{"compound": "Ag3HgSe2", "space_group": "R32", "method": "SevenNet-l3i5 (machine-learned potential)", "remark": "doubtful: it relaxed to a cell whose proportions differ from the given one's by over 8%", "ΔEf [eV atom⁻¹]": -0.02}
{"compound": "A15 V3Sb", "space_group": "Pm-3n", "method": "LAK", "ΔEf [eV atom⁻¹]": -0.24}